Calculated properties

Within PBEsol ΔSCF on r2SCAN geometries, substitutional Ti on the Ga site adjacent to substitutional Al on the Ga site (Ti_Ga–Al_Ga) in beta-gallium oxide (charge +1, on the Ga site with 6 O at 1.94 to 2.07 Å, atom: Al with 6 O at 1.87 to 2.01 Å, part of the defect) (remark: such values missed their lab check, which had only other elements) is found to have an Al 2p XPS chemical shift vs. Al on the Ga site (q = 0) of 0.48 eV.
Al on the N site (Al_N) in w-aluminum nitride (charge +4, atom: Al with 4 N at 2.05 to 2.14 Å and 5 Al at 2.45 to 2.49 Å, part of the defect) was studied in HSE06 ΔSCF on r2SCAN geometries (remark: such values missed their lab check, which had only other elements; metastable, as the same atoms form a lower defect), where its Al 2p BE shift vs. pristine crystal equals 3.28 eV.
An Al atom (bonded to 3 O at 1.85 to 1.90 Å and 1 Ta at 2.71 Å; 2.4 Å into the amorphous Al2O3 from the electrode's outer plane) in a stack of amorphous Al2O3 between TaN(001) electrodes was studied in PBEsol ΔSCF on r2SCAN geometries (remark: atoms' shifts narrowly missed their lab check; one small model of the interface; the stack has a lower, rebuilt form; the shift's zero is unsure by a few tenths of an eV; the frozen core made Al's shifts 12% off in test molecules), where its Al 2p BE shift (reference: mean peak position in amorphous Al2O3, 3–5.5 Å from the metal) equals -1.18 eV, its Al 2p binding energy shift due to initial-state effects, relative to the mean over Al atoms in the amorphous Al2O3 lying 3 to 5.5 Å from the metal equals -0.49 eV and its final-state screening component of the Al 2p XPS shift relative to the mean line 3–5.5 Å into the amorphous Al2O3 from the metal equals -0.69 eV.
C on As's site next to a vacancy of As in zinc-blende AlAs in F-43m (charge +2, atom: Al with 1 C at 1.95 Å and 2 As at 2.46 Å, 1.9 Å from the defect) was studied in r2SCAN ΔSCF (remark: such values missed their lab check, which had only other elements; one k-point can split like atoms by about 0.3 eV), where its Al 2p BE shift vs. pristine crystal equals 1.06 eV, its initial-state Al 2p binding-energy shift with respect to the pristine crystal equals 0.92 eV and its final-state contribution to the Al 2p core-level shift relative to the perfect crystal equals 0.14 eV.
Within PBEsol ΔSCF on r2SCAN geometries, Al on Mg's site next to Ga on Mg's site in MgO in Fm-3m (charge 0, atom: Al with 6 O at 1.93 to 2.00 Å, part of the defect) (remark: such values missed their lab check, which had only other elements) is found to have an Al 2p XPS chemical shift vs. Al on the Mg site (q = +1) of -0.46 eV.
An Al atom (bonded to 3 N at 1.81 Å; 2.4 Å from the defect's centre; 3.4 Å into the Al0.25Ga0.75N from the interface at the N face (000-1) of GaN) at an N vacancy (charge +3; 4.1 Å into the Al0.25Ga0.75N from the interface at the N face (000-1) of GaN) in a stack of pseudomorphic Al0.25Ga0.75N layer on a GaN(0001) substrate was studied in HSE06 ΔSCF (remark: atoms' shifts narrowly missed their lab check; one small model of the interface; the alloy is an ordered stand-in; the frozen core made Al's shifts 12% off in test molecules), where its Al 2p binding energy shift with respect to the same atom without the defect equals 1.82 eV.
An Al atom (bonded to 4 O at 1.77 to 1.87 Å and 1 Al at 2.80 Å; 1.9 Å from the defect's centre; 3.8 Å into the amorphous Al2O3 from the interface) at an O vacancy (charge 0; 4.2 Å into the amorphous Al2O3 from the interface) in a stack of ZrO2 on Al2O3 (both amorphous) was studied in r2SCAN ΔSCF on HSE06 geometries (remark: atoms' shifts narrowly missed their lab check; one small model of the interface; the frozen core made Al's shifts 12% off in test molecules), where its Al 2p binding energy shift with respect to the same atom without the defect equals -0.21 eV.
Within HSE06 ΔSCF on r2SCAN geometries, substitutional O on the C site adjacent to substitutional Al on the Si site (O_C–Al_Si) in 4H-silicon carbide in No. 186 (4H polytype, charge +1, on the Si site with 4 C at 1.88 to 1.89 Å and the C site with 4 Si at 1.88 to 1.90 Å, atom: Al with 3 C at 1.94 Å and 1 O at 2.07 Å, part of the defect) (remark: such values missed their lab check, which had only other elements) is found to have an Al 2p XPS chemical shift vs. Al on the Si site (q = -1) of 1.88 eV.
Within r2SCAN ΔSCF on HSE06 geometries, an Al atom (bonded to 4 O at 1.72 to 1.80 Å; 2.0 Å from the defect's centre; 3.2 Å into the amorphous Al2O3 from the interface) at an O vacancy with added 2 H (charge +4; 2.4 Å into the amorphous Al2O3 from the interface) in a stack of Al2O3 on SiO2 (both amorphous) (remark: atoms' shifts narrowly missed their lab check; one small model of the interface; includes a wider rearrangement of the stack; an unsure alignment; atoms move off their sites; the passivant doesn't stay bonded at the defect; the frozen core made Al's shifts 12% off in test molecules) is found to have an Al 2p CLS vs. mean BE inside defect-free a-Al2O3 of 1.61 eV.
Within PBEsol ΔSCF on HSE06 geometries, an Al atom (bonded to 1 H at 1.67 Å and 4 O at 1.82 to 1.93 Å; bonded to the added H; 2.0 Å into the amorphous Al2O3 from the interface at the Ga face (0001) of GaN) at an O vacancy with added 2 H (charge 0; 0.7 Å into the amorphous Al2O3 from the interface at the Ga face (0001) of GaN) in a stack of Al2O3 on GaN(0001) (remark: atoms' shifts narrowly missed their lab check; one small model of the interface; the glass has partly ordered; the frozen core made Al's shifts 12% off in test molecules) is found to have an Al 2p binding energy shift with respect to the same atom without the defect of -0.15 eV, an initial-state contribution to the Al 2p core-level shift relative to the same atom without the defect of 0.11 eV and a final-state contribution to the Al 2p core-level shift relative to the same atom without the defect of -0.26 eV.
An Al atom (bonded to 4 O at 1.74 to 1.89 Å; 2.6 Å from the defect's centre; 2.2 Å into the amorphous Al2O3 from the interface) at interstitial O (charge 0; 1.4 Å into the amorphous Al2O3 from the interface) in a stack of Al2O3 on InGaZn4O7 (both amorphous) was studied in PBEsol ΔSCF on HSE06 geometries (remark: atoms' shifts narrowly missed their lab check; one small model of the interface; includes a wider rearrangement of the stack; atoms move off their sites; the frozen core made Al's shifts 12% off in test molecules), where its Al 2p binding energy shift with respect to the same atom without the defect equals -0.02 eV, its initial-state contribution to the Al 2p core-level shift relative to the same atom without the defect equals -0.02 eV and its final-state contribution to the Al 2p core-level shift relative to the same atom without the defect equals 0.00 eV.
Within HSE06 ΔSCF on r2SCAN geometries, Ca on La's site in rhombohedral LaAlO3 in R-3c (charge -1, atom: Al with 6 O at 1.89 to 1.92 Å, 3.3 Å from the defect) (remark: such values missed their lab check, which had only other elements) is found to have an Al 2p BE shift vs. pristine crystal of -0.13 eV.
An Al atom (bonded to 5 O at 1.85 to 1.91 Å; 2.4 Å from the defect's centre; 0.7 Å into the amorphous Al2O3 from the interface) at an O vacancy (charge +2; 0.4 Å into the amorphous Al2O3 from the interface) in a stack of amorphous Al2O3 on amorphous In3GaZn2O8 was studied in PBEsol ΔSCF on HSE06 geometries (remark: atoms' shifts narrowly missed their lab check; one small model of the interface; includes a wider rearrangement of the stack; the frozen core made Al's shifts 12% off in test molecules), where its Al 2p binding energy shift with respect to the same atom without the defect equals 0.47 eV, its initial-state contribution to the Al 2p core-level shift relative to the same atom without the defect equals 0.47 eV and its final-state contribution to the Al 2p core-level shift relative to the same atom without the defect equals 0.00 eV.
An Al atom (bonded to 4 O at 1.77 to 1.96 Å and 1 F at 1.78 Å; bonded to the added F; 3.3 Å into the amorphous Al2O3 from the other interface) at an O vacancy with added 2 F (charge 0; 5.6 Å into the amorphous Al2O3 from the interface) in a stack of amorphous Al2O3 on amorphous InGaZnO4 was studied in r2SCAN ΔSCF on HSE06 geometries (remark: atoms' shifts narrowly missed their lab check; one small model of the interface; the frozen core made Al's shifts 12% off in test molecules), where its Al 2p binding energy shift with respect to the same atom without the defect equals 0.49 eV.
An Al atom (bonded to 3 O at 1.68 to 1.81 Å and 1 S at 2.41 Å; bonded to the added S; 2.0 Å into the amorphous Al2O3 from the interface) at S on O's site (charge +2; 0.6 Å into the amorphous Al2O3 from the interface) in a stack of single-layer MoS2 with an amorphous Al2O3 overlayer was studied in r2SCAN ΔSCF on HSE06+D3(BJ) geometries (remark: atoms' shifts narrowly missed their lab check; one small model of the interface; includes a wider rearrangement of the stack; atoms move off their sites; the frozen core made Al's shifts 12% off in test molecules), where its Al 2p binding energy shift with respect to the same atom without the defect equals 0.93 eV.
An Al atom (bonded to 1 O at 1.81 Å and 3 N at 1.90 to 1.93 Å; bonded to the added O; 1.3 Å into the Al0.25Ga0.75N from the interface at the N face (000-1) of Al0.25Ga0.75N) at an N dangling bond (backed by two Al and one Ga) with O in place of the N (charge 0; 1.0 Å into the Al0.25Ga0.75N from the interface at the N face (000-1) of Al0.25Ga0.75N) in a stack of SiO2 on polar-face Al0.25Ga0.75N was studied in HSE06 ΔSCF (remark: atoms' shifts narrowly missed their lab check; one small model of the interface; the frozen core made Al's shifts 12% off in test molecules), where its Al 2p binding energy shift with respect to the same atom without the defect equals 0.32 eV.
An Al atom (bonded to 4 O at 1.73 to 1.81 Å; 2.2 Å from the defect's centre; 2.6 Å into the amorphous Al2O3 from the interface at the Ga face (0001) of Al0.25Ga0.75N) at an O vacancy (charge +2; 3.0 Å into the amorphous Al2O3 from the interface at the Ga face (0001) of Al0.25Ga0.75N) in a stack of Al2O3/Al0.25Ga0.75N(0001) interface was studied in HSE06 ΔSCF (remark: atoms' shifts narrowly missed their lab check; one small model of the interface; the glass has partly ordered; the frozen core made Al's shifts 12% off in test molecules; includes this model's interface dipole), where its Al 2p core-level shift (CLS) from the mean binding energy inside the Al0.25Ga0.75N in the absence of the defect equals 1.77 eV.
An Al atom (bonded to 4 O at 1.71 to 1.81 Å; 1.9 Å from the defect's centre; 1.9 Å into the amorphous Al2O3 from the interface) at an O vacancy (charge +2; at the interface) in a stack of Al2O3/In0.5Ga0.5As(001) stack (cation-terminated substrate) was studied in HSE06 ΔSCF (remark: atoms' shifts narrowly missed their lab check; one small model of the interface; the alloy is an ordered stand-in; the frozen core made Al's shifts 12% off in test molecules), where its Al 2p CLS vs. mean BE inside defect-free a-Al2O3 equals 0.30 eV.
Within r2SCAN ΔSCF, an Al atom (bonded to 1 O at 1.90 Å and 7 Ti at 2.61 to 3.11 Å; 3.2 Å from the defect's centre; in the electrode's outer plane) at Al on Hf's site (2.9 Å into the amorphous HfO2 from the electrode's outer plane) in a stack of amorphous HfO2 between Ti3AlC(001) electrodes (remark: atoms' shifts narrowly missed their lab check; one small model of the interface; includes a wider rearrangement of the stack; the stack's own moments are left out; the frozen core made Al's shifts 12% off in test molecules) is found to have an Al 2p core-level shift (CLS) referenced to the mean binding energy within the electrode in the absence of the defect of 0.37 eV.
An Al atom (bonded to 5 O at 1.80 to 1.90 Å; 2.3 Å from the defect's centre; 0.8 Å into the amorphous Al2O3 from the interface) at an O vacancy (charge 0; at the interface) in a stack of amorphous Al2O3 with an orthorhombic Hf0.5Zr0.5O2(100) overlayer was studied in PBEsol ΔSCF on HSE06 geometries (remark: atoms' shifts narrowly missed their lab check; one small model of the interface; the alloy is an ordered stand-in; the frozen core made Al's shifts 12% off in test molecules), where its Al 2p binding energy shift with respect to the same atom without the defect equals -0.06 eV, its initial-state contribution to the Al 2p core-level shift relative to the same atom without the defect equals 0.10 eV and its final-state contribution to the Al 2p core-level shift relative to the same atom without the defect equals -0.16 eV.
Within r2SCAN ΔSCF on HSE06 geometries, an Al atom (bonded to 5 O at 1.76 to 1.95 Å; 2.2 Å from the defect's centre; 0.9 Å into the amorphous Al2O3 from the interface) at an O vacancy with added H (charge +3; 1.2 Å into the amorphous HfO2 from the interface) in a stack of amorphous HfO2 on amorphous Al2O3 (remark: atoms' shifts narrowly missed their lab check; one small model of the interface; includes a wider rearrangement of the stack; atoms move off their sites; the passivant doesn't stay bonded at the defect; the frozen core made Al's shifts 12% off in test molecules) is found to have an Al 2p binding energy shift with respect to the same atom without the defect of 0.89 eV.
Zr on Al's site next to Zr on Al's site in alpha-Al2O3 in R-3c (charge -2, atom: Al with 6 O at 1.72 to 2.07 Å, 3.3 Å from the defect) was studied in HSE06 ΔSCF on r2SCAN geometries (remark: such values missed their lab check, which had only other elements), where its Al 2p BE shift vs. pristine crystal equals -1.22 eV.
An Al atom (bonded to 5 O at 1.79 to 2.05 Å; 2.1 Å from the defect's centre; 2.0 Å into the amorphous Al2O3 from the interface) at an O vacancy (charge +2; 2.8 Å into the amorphous Al2O3 from the interface) in a stack of Al2O3 film on the Si(001) substrate was studied in HSE06 ΔSCF (remark: atoms' shifts narrowly missed their lab check; one small model of the interface; includes a wider rearrangement of the stack; the frozen core made Al's shifts 12% off in test molecules), where its Al 2p CLS vs. mean BE inside defect-free a-Al2O3 equals 1.06 eV.